Calculated properties

rutile TiO₂ codoped with 1 La_Ti and 1 Ta_Ti per 8 f.u., most stable of the configurations tested, unstressed P1 structure, axes as in ideal rutile with a ≤ b
functional: LDA
remark: the same calculation in r2SCAN+rVV10 missed its lab check; the rutile cell is partly reconstructed; the cell is polar, so this may be a frozen ferroelectric's response; undoped rutile TiO2 comes out much too soft
frequency of the soft mode polarized along a: 50 cm-1
soft TO mode frequency for E ∥ b: 235 cm-1
soft-mode wavenumber along c: 108 cm-1
soft-mode fraction of the ionic dielectric tensor component ε_ion,aa: 0.12
soft-mode fraction of the ionic dielectric tensor component ε_ion,bb: 0.10
c-axis soft-mode contribution normalized to the c-axis ionic dielectric constant: 0.34

P42/nmc ZrO₂ containing 3.12 cation% La, 3.12 cation% Y and compensating vacancies on 1.56% of O sites, relaxed lattice parameters and positions (zero stress), one Zr₃₀LaYO₆₃ SQS, no configurational averaging
functional: r2SCAN+rVV10
remark: this method missed its lab check
total energy difference with respect to the polar Pca2_1 polymorph: 2.9 meV per formula unit

amorphous In-Ga-Zn oxide (In:Ga:Zn = 1:1:2), In atom (neighbours O at 2.03, 2.06, 2.13 and 2.14 Å; nearest metal Zn at 3.12 Å; 2.73 Å from the defect) at an O vacancy (charge +1; the missing O was bonded to 3 In and 1 Zn; nearest metals Zn at 1.9 Å, In at 2.1 Å, In at 2.4 Å, In at 2.7 Å and Zn at 3.6 Å)
functional: HSE06 on r2SCAN geometries
remark: not checked against measurements; a learned potential made the glass; it may ionize in a larger cell; this method's Ga and In couplings were 30 to 70% too small in two measured radicals; the isotropic part lacks core polarization; this form is never the stable one in HSE06
¹¹⁵In Fermi contact hyperfine coupling: 112 MHz
smallest-magnitude principal value of the ¹¹⁵In hyperfine tensor: 110 MHz
¹¹⁵In hyperfine coupling tensor principal component (intermediate in magnitude): 111 MHz
largest-magnitude eigenvalue of the In-115 hyperfine matrix: 114 MHz

dissociative ionization of gas-phase TiF₂ by electron impact to give TiF⁺ + F + 2e⁻
functional: CCSD(T)//ωB97X-D3(BJ)
remark: not checked against measurements
E_th (thermochemical, 0 K): 13.51 eV

one excess H2O in molecular or dissociated (2 OH) form in a-InGaZnO (In/Ga/Zn = 1/1/4), at a site beside a void where it rests at charge 0 as two hydroxyls, with O bonded to Zn at 2.06 Å, Zn at 2.07 Å, Zn at 2.14 Å, and O bonded to Ga at 2.02 Å, Zn at 2.03 Å, Zn at 2.24 Å
functional: HSE06
remark: a learned potential made the glass; not checked against measurements, and a related check on crystals missed; one site in one model
E(2 OH) − E(intact molecule): -0.60 eV

short-circuited Pt(111)/wurtzite Al₀.₆₇Sc₀.₃₃N(0001)/Pt(111) capacitor, 8 cation planes thick, ordered alloy with zigzag chains of the rarer cation, fcc Pt strained to fit the film, single domain, with 1 N added for each outermost cation at its top interface, polarized toward the top interface
functional: r2SCAN+rVV10
remark: not checked against measurements; includes any change in the interface's reconstruction
energy of the N-enriched interface relative to the stoichiometric one (N₂ reservoir at 0 K, no corrections): 0.65 eV per N added

β-Si₃N₄, C interstitial, spin-polarized, total moment 1 μB at charge state +1 and 2 μB at charge state 0, not the lowest-energy structure but a metastable one at charge state 0
functional: HISS + one-dimensional multiphonon theory with HSE06 coupling
remark: one vibration describes it poorly; from an extrapolated curve; near or past the s-wave limit, so it only shows fast capture; such values missed their lab check badly, and real capture can be far faster
direct nonradiative multiphonon electron capture cross section at T = 300 K, initial charge state +1: 7.7e-13 cm²

the reaction SiH3Cl* → SiH2Cl* + H* on Mo/Si-terminated tetragonal MoSi2(110)
functional: harmonic transition-state theory on RPBE//rev-vdW-DF2
remark: it probably has a faster way to split
log10 of the forward rate constant in s⁻¹ at 200 °C: 12.5
log10 of the forward rate constant in s⁻¹ at 300 °C: 12.6
log10 of the forward rate constant in s⁻¹ at 400 °C: 12.7
lg(k_rev/s⁻¹) at 300 °C, site-normalised, unit coverages: 11.8
log10 of the reaction probability per gas-surface collision at 300 °C: 0.0

an adlayer of NH on Si-terminated IrSi(011) (axes b < a < c), 1.57 nm² cell
functional: r2SCAN+rVV10//rev-vdW-DF2
remark: not checked against measurements; the surface itself rearranges; the thin slab's top layer has slid
E_f per adsorbate at 13.3 nm⁻² (average, referenced to NH₃(g) and H₂(g)): 0.38 eV

polar orthorhombic (Pca21) ZrO2 with Sr on 3.12% of the cation sites and compensating vacancies on 1.56% of the O sites, (001) film at 0% biaxial strain, one quasi-random Zr31SrO63 cell, single domain, axis 1 the long one and 3 along the polarization as counted from fluorite
functional: LDA
remark: not checked against measurements
elastic constant C11: 382 GPa
elastic constant C22: 369 GPa
elastic constant C33: 359 GPa
elastic constant C23: 125 GPa
elastic constant C13: 127 GPa
elastic constant C12: 158 GPa

bare, unpassivated (110) NiAl, C atom (bonded to 3 H and Al; one of 2 alike) of intact adsorbed AlMe2(OiPr), coverage 1.08 × 10¹⁴ cm⁻²
functional: RPBE ΔSCF on r2SCAN+rVV10 geometries
remark: not checked against measurements
C 1s core-electron binding energy shift (ΔCEBE) from C bonded to 3 H and Al in an isolated AlMe2(OiPr) molecule, with the adsorbate-free slab's work function added: -2.02 eV

InGaZnO4 [P2/m], Sn on Ga's site next to a vacancy of O, with its cations ordered, on the O site with 1 Ga + 3 In neighbours at a mean 2.15 Å, net spin 0 μB at charge +3 and 1 μB at charge +2, in a metastable form at charge +2
functional: HSE06
remark: one charge is never the lowest (negative U); the pair isn't bound at some charges
mass-weighted structural difference ΔQ = (Σ m_i ΔR_i²)^½ between charge states +3 and +2: 6.83 amu^½ Å
largest single-atom relaxation between charge states +3 and +2: 0.65 Å

amorphous Al₂O₃ surface bearing 7.2 OH groups per nm², reaction O-H* + AlMe3 → O-AlMe2* + CH4 (AlMe3 = trimethylaluminium) at a full inhibitor layer of aniline (bound by aniline + OH* → C6H6N* + H2O; 4.5 per nm²), less one molecule per cell,, at a gas pressure of 10 Pa, in a 1.11 nm² simulation cell
functional: transition-state theory on rev-vdW-DF2//r2SCAN+rVV10
remark: not checked against measurements; one patch of a glass that a learned potential made; the slab has a lower form; with estimated vibrations
log10 of the net rate per site in s⁻¹ at 150 °C, for this reaction in the absence of competing ones: -3.9
log10 of the net rate per site in s⁻¹ at 250 °C, for this reaction in the absence of competing ones: -3.7
log10 of the net rate per site in s⁻¹ at 350 °C, for this reaction in the absence of competing ones: -3.5

a Si vacancy near the interface of SiO2 on Si(001) (model 3), 8.8 Å into the Si from interface 2, at a site bonded to 4 Si
functional: HSE06
remark: one site in one model; a nearby site is lower; a lower state of another sort isn't counted; the defect moves or rebonds away from this site; the carrier is trapped on other atoms nearby; this method missed its lab check
disproportionation energy U_eff for 2 D^q → D^(q+1) + D^(q−1), q = -1: 0.33 eV

CH₃C(CH₂)NCCH₂ adsorbed on the Si-terminated CoSi₂(111) surface
functional: r2SCAN+rVV10//rev-vdW-DF2
remark: the same calculation in rev-vdW-DF2 missed its lab check
adsorption energy, with more negative values meaning stronger binding: -2.73 eV
formation energy relative to CH₄(g), NH₃(g) and H₂(g): 5.64 eV

the gas-phase dissociative ionization e⁻ + AlH2Cl → AlHCl + H⁺ + 2 e⁻
functional: r2SCAN-D4//ωB97X-D3(BJ)
remark: not checked against measurements
E_th (thermochemical, 0 K): 16.98 eV

interstitial B in a stack of amorphous HfO2 between Ru(0001) electrodes, 1.5 Å from the electrode's outer plane at interface 1, 10.5×10¹³ per cm²
functional: LAK
remark: one site in one model
electron transfer to the electrode from the defect (QTAIM/Bader), number of electrons: 0.26
QTAIM atomic charge of B: 0.58 e

cubic Mo₃Si [Pm-3n], stoichiometric compound
functional: PBEsol + transition-state theory with r2SCAN vibrations
remark: the same calculation in r2SCAN missed its lab check on diffusion in compounds; a lower path may exist
Arrhenius activation energy of the mass-transport diffusion coefficient of complete formula units (not a tracer coefficient) at 300 °C: 5.47 eV
log10 D of whole formula units (D in cm²/s, net transport, not tracer) at 100 °C: -72.6
log10 D of whole formula units (D in cm²/s, net transport, not tracer) at 300 °C: -46.8
log10 D of whole formula units (D in cm²/s, net transport, not tracer) at 400 °C: -39.7

reaction Al(CH₃)ClI(a) → Al(CH₃)Cl(a) + I(a) on Al-terminated γ-TiAl(110)
functional: optB88-vdW//rev-vdW-DF2
remark: the same calculation in rev-vdW-DF2 missed its lab check; the top lies below the separated reactants or products
activation energy from the adsorbed reactant: 0.03 eV
transition-state level on the energy profile, with the gas-phase reactant as zero: -1.79 eV

surface reaction cyclo[BBB](ads) → BBB(ads) on Rh(111)
functional: harmonic transition-state theory on rev-vdW-DF2
remark: this method missed its lab check on barriers; the saddle has no imaginary mode on a rigid slab
log10 of the forward rate constant in s⁻¹ at 200 °C: 12.8
log10 of the forward rate constant in s⁻¹ at 300 °C: 12.8
log10 of the forward rate constant in s⁻¹ at 400 °C: 12.8
log10 of the reverse rate constant in s⁻¹ at 300 °C: 4.9

w-AlN, P on the N site, charge +1, spin 1/2, about C3v symmetry, nucleus: N with 4 Al at 1.88 to 1.91 Å, 3.15 Å from the atom with the most spin, mean of 3 alike
functional: PBEsol on HSE06 geometries
isotropic hyperfine parameter A_iso of ¹⁴N: 2.95 MHz
nitrogen-14 anisotropic hyperfine parameter (A∥ − a)/2: 2.53 MHz
¹⁴N NQCC: 0.19 MHz
Voronoi atomic spin population ρ: 0.049 electrons

pristine W(110) compared with an amorphous Si₃N₄ surface carrying 4.3 NH₂ and 4.3 NH groups per nm², initial uptake of HfCl4 after the inhibitor acetic acid (100 Pa; a layer with a one-molecule gap in each cell wherever it stays), precursor pressure of 10 Pa
functional: transition-state theory on optB88-vdW//r2SCAN+rVV10 (no better than guessing on published processes)
remark: r2SCAN+rVV10 missed its lab check on sticking probabilities; first steps on ideal surfaces, not a film's selectivity; one patch of a glass that a learned potential made; the limits are for a further step that takes 1 s or no time; the slab has a lower form; this approach missed its lab check on selectivity; uptake on Si3N4 may be too high; uptake on W(110) may be too low
lower limit of log_10[R_uptake(W(110))/R_uptake(Si₃N₄)] at 150 °C: -25.3
lower limit of log_10[R_uptake(W(110))/R_uptake(Si₃N₄)] at 250 °C: -23.9
lower limit of log_10[R_uptake(W(110))/R_uptake(Si₃N₄)] at 350 °C: -22.7
upper estimate of log10 of the uptake rate on W(110) relative to Si₃N₄ at 150 °C: -15.5
upper estimate of log10 of the uptake rate on W(110) relative to Si₃N₄ at 250 °C: -13.6
upper estimate of log10 of the uptake rate on W(110) relative to Si₃N₄ at 350 °C: -12.0

fcc Ir [Fm-3m], Sn migration by the vacancy mechanism, path: the lowest for long-range travel, on Ir's site, paired with a vacancy of Ir
functional: PBEsol
remark: this method missed its lab check
migration barrier at a hydrostatic volumetric strain of -1.5%: 3.157 eV
migration barrier at a hydrostatic volumetric strain of +1.5%: 2.930 eV
lowest migration barrier over all orientations under -2% biaxial strain in the (111) plane: 3.208 eV
lowest migration barrier over all orientations under +2% biaxial strain in the (111) plane: 2.774 eV
activation energy for migration in the most favorable orientation, uniaxially stressed along [100] to -1% strain: 3.010 eV
activation energy for migration in the most favorable orientation, uniaxially stressed along [100] to +1% strain: 2.894 eV

water-induced Si–O bond rupture facilitated by aqueous HF in the organosilicate low-k model compound Si(CH₃)(OH)₂-OSiH₃, 1 M etchant, 3 more waters treated explicitly, associative channel, distinct from the lowest-lying path found
functional: LC-ωPBE-D3(BJ)/SMD//B3LYP-D4
remark: this method missed its lab check
largest free energy barrier at 25 °C measured from the reactants or any preceding minimum: 102.1 kJ/mol